Ta5AuS in F-43m, neutral S interstitial, 28-atom cell, from the pure elements by PBE => energy of formation -0.1 eV
β-yttrium disilicate, neutral O vacancy defect (site 2 of 3), 33-atom cell by r2SCAN+D3(BJ)-ATM => calculated max. energy gap near EF 4.617 eV, calculated ε(lowest unoccupied) − ε(highest occupied) 4.617 eV